First-principles data

a-InGaZnO₄, In atom (neighbours O at 2.02, 2.07, 2.08 and 2.18 Å; nearest metal Ga at 2.98 Å; 1.85 Å from the defect) at an O vacancy holding one H (charge 0; as H on metal; the missing O was bonded to 2 In, 1 Ga and 1 Zn; nearest metals In at 1.9 Å, In at 2.1 Å, Zn at 2.2 Å, Ga at 3.3 Å and Ga at 3.4 Å)
functional: LAK on r2SCAN geometries
remark: not checked against measurements; a learned potential made the glass; it may ionize in a larger cell; the isotropic part lacks core polarization; this form is never the stable one in HSE06
a_iso(¹¹⁵In): 327 MHz
principal hyperfine parameter Aii of ¹¹⁵In (smallest in magnitude): 298 MHz
A_mid(¹¹⁵In) (hyperfine principal value of intermediate magnitude): 303 MHz
¹¹⁵In hyperfine interaction along the principal axis of strongest coupling: 380 MHz